DFT results

r2SCAN with HSE06 band edges predicts that the Dy_Mg defect in Mg2VN3 (Cmc21) (remark: further charges may be stable; 4f levels left out) has a (1+/0) level relative to the valence band maximum of 2.58 eV and a donor ionization energy (1+/0) of 0.47 eV. r²SCAN predicts that the AgRhF6 (111) surface (P-1) (terminated by 0.5 F (out of AgRhF2) over a half-occupied layer of F, a half-occupied layer of AgRhF2, a half-occupied layer of F, 2 F, AgRhF1.5 (out of AgRhF2) and 2 F) has a vacuum work function of 7.9 eV.